{"formula": "IrGe", "sg": "P213", "case": "on the lattice of CoGe", "measured": "unstrained IrGe (phase not stated): band gap 0 eV (a metal, no gap)", "xc": "HSE", "theoretical VBM–CBM gap [eV]": 0.00}
{"formula": "AuRbS", "sg": "No. 63", "xc": "GW (G0W0@r²SCAN)", "theoretical VBM–CBM gap [eV]": 3.24}
{"formula": "MgGeF6 (magnesium hexafluorogermanate)", "sg": "No. 225", "case": "with the lattice vectors of MgTiF6", "xc": "GW (G0W0@r²SCAN)", "theoretical VBM–CBM gap [eV]": 10.70}
{"formula": "Hf4CO", "sg": "P2/m", "xc": "HSE", "theoretical VBM–CBM gap [eV]": 0.00}
{"formula": "HgMoO4 (mercury(II) molybdate)", "sg": "No. 15", "case": "(100) in-plane biaxial strain of +1.2%", "xc": "GGA-PBEsol", "theoretical VBM–CBM gap [eV]": 2.19}
{"formula": "HfInMgPd", "sg": "No. 216", "xc": "GGA-PBEsol", "theoretical VBM–CBM gap [eV]": 0.00}
{"formula": "Ag3Al2Zn3", "sg": "No. 189", "xc": "r²SCAN", "theoretical VBM–CBM gap [eV]": 0.00}
{"formula": "InGaAsSb", "sg": "P4mm", "case": "+1.5% biaxial strain in the (001) plane, other dimensions held", "xc": "HISS+SOC", "theoretical VBM–CBM gap [eV]": 0.00}
{"formula": "MgPb3Se4", "sg": "No. 123", "xc": "r²SCAN+SOC", "remark": "doubtful: the gap is so narrow that the bands may be crossed or inverted", "theoretical VBM–CBM gap [eV]": 0.03}
{"formula": "ordered Cs0.5Rb0.5NaZr0.5Ti0.5O3", "sg": "No. 38", "xc": "HSE", "theoretical VBM–CBM gap [eV]": 5.30}
{"formula": "WO3 (tungsten trioxide)", "sg": "No. 62", "measured": "WO3 (monoclinic): band gap 2.6 eV (approximate value)", "xc": "r²SCAN", "theoretical VBM–CBM gap [eV]": 1.29}
{"formula": "Ba2GeS4", "sg": "Ama2", "case": "on the lattice of Ba2SiS4", "xc": "r²SCAN-L", "theoretical VBM–CBM gap [eV]": 2.82}